When orthorhombic NbTaO5 [Pmc21] is calculated with SevenNet-0 (machine-learned potential), the energy of mixing from Ta2O5 and Nb2O5 in the Pbam structure is 2.396 meV/atom.